First-principles data

With r2SCAN, we obtain for Sb replacing Si at the (110) twin boundary in NiSi with the MnP structure (substitutional at a Si site 1.9 Å from the GB plane, one solute per 0.68 nm²) (remark: not checked against measurements) a segregation energy from a substitutional site in bulk NiSi (negative if bound) of 0.04 eV.